DFT results

At the PBEsol level, Sn2Zn3As2O2 (I4/mmm) (remark: doubtful) shows a density of states within about 0.2 eV of the Fermi level of 0.057 states/eV per atom.